According to evGW0, ordered chalcopyrite ZnSnP2 has a computed bandgap of 1.80 eV. Experiment gives it a band gap of 1.62 eV. At the r2SCAN+rVV10 level, RbC3O3 (space group C2/m) shows a net magnetic moment μ of 0.00 μB per atom. According to G0W0 with the Wannier-Mott model (from r2SCAN), Mg2ZnS3 (space group Cmc21) (remark: with the binding by the Wannier-Mott model) has a computed optical gap E_opt from G_0W_0 plus the Bethe-Salpeter equation of 4.79 eV and a G0W0-BSE energy of the first direct exciton of 4.79 eV. At the DFT (r2SCAN) level, the (20-1) surface of Lu4Zr3O12 (space group P-1) shows a surface energy σ of 1.25 J m⁻². At the r2SCAN, intrinsic part, bands filled at 300 K level, rock-salt ScSb (space group Fm-3m) shows a collinear spin Hall conductivity from r2SCAN with spins parallel to the spin current of 0 ħ/e S/cm and a spin Hall conductivity (r2SCAN) of 86 ħ/e S/cm. At the r2SCAN+rVV10 level, La5Te4Br (space group R-3m) shows a formation enthalpy of -1.77 eV atom⁻¹. At the r2SCAN, for the best-conducting or the mean polarisation level, ordered V5Ge1.5Si1.5 (space group Fmm2) (wavelength: 800, thickness: 10) (remark: above a zero of ε1 at 4.40 eV that is too damped to count) shows a lowest plasmon energy (best-conducting or mean polarization) of 20.59 eV. According to Boltzmann equation in r2SCAN, wurtz-stannite Cu2CdSiS4 (temperature: 300) has an average lattice thermal conductivity at room temperature from the Boltzmann transport equation with r2SCAN of 3.96 W/mK, a smallest principal value of the lattice thermal conductivity tensor at room temperature from the Boltzmann transport equation with r²SCAN of 3.39 W/mK, a max/min LTC anisotropy at room temperature (DFT-r2SCAN + BTE) of 1.31, a r2SCAN Boltzmann-equation mean phonon linewidth relative to frequency at room temperature of 3.00 % and a fractional contribution of intermode tunnelling to κph at room temperature from the phonon Boltzmann equation in r2SCAN of 4.00 %. At the r2SCAN+DMFT at 600 K with a fixed double counting, paramagnetic, with an assumed rate for phonons level, Co6Si2B (space group P-62m) (remark: with mostly assumed scattering) shows a DMFT-calculated specific electrical resistance at 600 K of 70 μΩ cm. At the AMSET without the carriers' screening of phonons (r2SCAN's bands fitted to HSE06's, with spin-orbit coupling) level, NaZn2InTe4 (space group I-42m) shows a hole mobility at 600 K (AMSET) of 18 cm²/(V s), a maximum p-type power factor at 600 K from AMSET of 10.3 μW/(cm K²), a p-type Seebeck coefficient S (10¹⁹ cm⁻³, 600 K, AMSET) of 393 uV/K, a figure of merit zT at 600 K and optimal hole doping, using an assumed value of κl of 0.46, an AMSET hole mobility along the second-best axis at 600 K of 17 cm²/(V s) and a 1/τ_POP (holes, pure crystal, 600 K) of 126.8 per ps. According to r2SCAN0, Ba2ZnO3 (space group C2/c) has a formation enthalpy of -2.47 eV atom⁻¹. According to PBEsol, with the gap widened to HSE06's, Hg2CdZnS4 (space group I-42m) has an ε∞ (scissor-corrected to the HSE06 gap) of 6.9 and a static dielectric constant ε0 with a scissor correction to the HSE06 gap of 14.6. At the r2SCAN+rVV10 level, InAl2P3 (space group Cc) shows a mass per unit volume of 3.31 g/cm³, a ΔE vs. competing phases of 3 meV per atom and an E_coh per atom of 4.07 eV atom⁻¹. At the DFT (r2SCAN) level, wulfenite (PbMoO4) (space group I41/a) shows a mass per unit volume of 6.79 g/cm³, a ΔE vs. competing phases of -87 meV per atom and an E_coh per atom of 5.28 eV atom⁻¹. As measured, it has a density of 6.95 g/cm³ (X-ray density). At the DFT (r2SCAN) level, Cu2MnS3 (space group Fdd2) shows a polarization-dependent reflectance difference (633 nm) of 3 points, a mean interband contribution to Im ε between 800 and 2500 nm of 4.2, a mean absorption cross section per unit volume of a small sphere in water at wavelengths from 700 to 1350 nm of 30.8 μm² per μm³ and a mean absorption cross section per unit volume of a small sphere in water at wavelengths from 400 to 700 nm of 12.8 μm² per μm³. At the DFT (r2SCAN) level, ZnBeSi2N4 (space group I-4) shows a computed Eg^dir of 4.24 eV. According to Boltzmann equation in r2SCAN, with Cd's mass set to 65.4, Cu2CdGeTeS3 (space group Cm) (temperature: 300, mass of: Cd, mass: 65.4) has a relative coherence contribution to the lattice thermal conductivity at room temperature (BTE, r2SCAN, one element's mass changed) of 2.89 %, a 4-phonon to total scattering rate ratio τ_4ph⁻¹/τ_tot⁻¹ for heat-carrying modes with one element's mass rescaled (phonon BTE, r2SCAN, 300 K) of 14.9 %, a κ-weighted median phonon MFP at room temperature with mass substitution on one element (Boltzmann transport, r2SCAN meta-GGA) of 115.2 nm, a lattice thermal conductivity along the a axis at room temperature from the Boltzmann transport equation in r2SCAN with the atomic mass of one element changed of 4.07 W/mK, a b-axis lattice thermal conductivity at room temperature (BTE, r2SCAN) with the atomic mass of one element changed of 4.03 W/mK and a lattice thermal conductivity along the c axis at room temperature (BTE, r2SCAN, one element's mass modified) of 3.82 W/mK. According to isotropic Eliashberg theory in r2SCAN, Y8As3S4 (space group C2/m) has a superconducting transition temperature from isotropic Eliashberg theory of 0.0 K. According to DFT (r2SCAN), half-Heusler LuNiSb (space group F-43m) has a r2SCAN-BTE phonon thermal conductivity at room temperature, maximised over all directions of 11.22 W/mK. According to DFT (r2SCAN), HgGa4Sb4Te(0001) (space group R3m) (remark: may be polar) has a surface energy σ of 0.39 J m⁻². At the phonons alone in r2SCAN, at 300 K level, Er2CuCd (space group P4/mmm) shows an electronic mean free path ℓ at room temperature from r²SCAN, with any spin–orbit coupling correction included of 5.0 nm and a phonon contribution to the electrical resistivity at room temperature at the r2SCAN level, with any spin-orbit coupling (SOC) correction included of 31.44 μΩ cm. At the r2SCAN+rVV10 level, YNb2O6 (space group C2/m) shows a current spin polarisation (positive for majority spin) of 0.00 %, a root mean square Fermi velocity of 2.56 10⁵ m/s, a smallest principal value of the plasma frequency tensor of 0.10 eV, a ρλ product of 61.1 10⁻¹⁶ Ω m², a best-axis ρλ product of 20.5 10⁻¹⁶ Ω m² and a plasma frequency along the a axis of 0.14 eV. At the DFT (r2SCAN) level, AgHfF6 (space group C2/m) shows a net magnetic moment μ of 0.00 μB per atom. According to r2SCAN's bands fitted to HSE06's (with spin-orbit coupling), InGa2Te3 (space group C2/m) (temperature: 900, bands: hse06, doping: 19) has a bandgap of the input band structure (HSE06 with spin-orbit coupling, negative if the bands overlap) of 1.67 eV. At the DFT (r2SCAN) level, Th2Zn17-type Sm2Fe15Al2 shows a mass per unit volume of 7.33 g/cm³, a ΔE vs. competing phases of 82 meV per atom and a density of states at the Fermi level of 0.68 per eV per atom. According to BSE on r2SCAN, ThTa2O7 (space group Imma) has an O K-edge linear dichroism of 1.58 Mb and a BSE core-exciton binding energy of the first O K-edge peak of 0.9 eV. According to DFT (r2SCAN), CoNi2 (space group Immm) has a net magnetic moment μ of 1.09 μB per atom. At the optB86b-vdW level, Ge2Se3 (space group R-3m) shows a formation enthalpy of -0.21 eV atom⁻¹. At the DFT (r2SCAN) level, CuZn2InSe4 (space group I-42m) shows an ion-clamped dielectric constant (r²SCAN) of 8.04. At the DFT (r2SCAN) level, the (31-2) surface of Cu2MgIn2S5 (space group C2) (remark: may be polar) shows a surface energy σ of 0.60 J m⁻². According to DFT (r2SCAN), La2Pd3Si(20-25) (space group R-3m) has a surface energy σ of 0.91 J m⁻². At the DFT (r2SCAN) level, Ru2GeP(1 0 -1) (space group P21/m) shows a work function Φ of 5.14 eV.